DFT results

- Li2CoSnS4 in Pc, (011) surface, ending in 0.5 Li (out of LiS) over S, from the bulk band edges: DFT-HSE06 electron affinity 3.50 eV